DFT results

non-crystalline InGaZnO4 formed by cooling at 3 kelvin per picosecond, O atom (bonded to 1 In, 1 Ga and 2 Zn at 1.91 to 2.33 Å), quenched sample no. 1, free of defects
functional: HSE06 on r2SCAN geometries
remark: such values missed their lab check; a learned potential made the glass
oxygen-17 quadrupolar coupling C_Q: 3.77 MHz

non-crystalline In–Ga–Zn oxide with [In]:[Ga]:[Zn] = 5:1:6, O atom (bonded to 1 Ga and 3 Zn; 3.35 Å from the defect) at an O vacancy holding one H (charge -1; as H on metal; the missing O was bonded to 2 In and 2 Zn; nearest metals Zn at 2.0 Å, Zn at 2.1 Å, In at 2.1 Å, In at 2.3 Å and In at 3.7 Å)
functional: r²SCAN
remark: such values missed their lab check; a learned potential made the glass; metals trap two of the electrons, and in HSE06 such forms are almost never as stable as charge +1; includes a lasting rearrangement of the glass
oxygen-17 quadrupolar coupling C_Q: -2.30 MHz
asymmetry ηQ of the quadrupole coupling tensor: 0.77